free-standing (110) slab of monoclinic (P21/c) HfO$_{2}$ with 8 cation layers, each face with 3 O exchanged for NH per 38 Å²
functional: r2SCAN+rVV10
remark: not checked against measurements
change from the bulk in the spacing between cation layers 1 and 2 (counted from the surface, mean of both faces): -8.9 %
change from the bulk in the spacing between cation layers 2 and 3 (counted from the surface, mean of both faces): 1.4 %
change from the bulk in the spacing between cation layers 3 and 4 (counted from the surface, mean of both faces): -0.8 %
change from the bulk in the spacing between cation layers 4 and 5 (counted from the surface, mean of both faces): 0.6 %

free-standing (111) slab of monoclinic (P21/c) ZrO$_{2}$ with 6 cation layers, adsorbate-free
functional: r2SCAN+rVV10
remark: this method missed its lab check
change from the bulk in the spacing between cation layers 1 and 2 (counted from the surface, mean of both faces): -0.2 %
change from the bulk in the spacing between cation layers 2 and 3 (counted from the surface, mean of both faces): 0.2 %
change from the bulk in the spacing between cation layers 3 and 4 (counted from the surface, mean of both faces): 0.2 %

isolated slab with 5 metal-atom layers built from bulk P42/nmc Hf$_{0.5}$Zr$_{0.5}$O$_{2}$ in the (101) orientation, Miller indices referred to a 3.6 × 3.6 × 5.2 Å cell, alternating Hf and Zr planes, under -3% biaxial strain, clean surfaces
functional: r2SCAN+rVV10
remark: this method missed its lab check
change from the bulk in the spacing between cation layers 1 and 2 (counted from the polarization's positive face): -6.1 %
change from the bulk in the spacing between cation layers 2 and 3 (counted from the polarization's positive face): -5.5 %
change from the bulk in the spacing between cation layers 3 and 4 (counted from the polarization's positive face): -5.7 %
change from the bulk in the spacing between cation layers 4 and 5 (counted from the polarization's positive face): -7.7 %